{"formula": "Ga-doped Ge with a doping level of 10^20 cm⁻³ and a growth temperature of 850 °C", "xc": "HSE (25% exact exchange in Si, 33% in Ge) defect energies with mass action", "remark": "in holes, at the solubility limit", "log10 of the maximum achievable doping in cm⁻³": 20.68}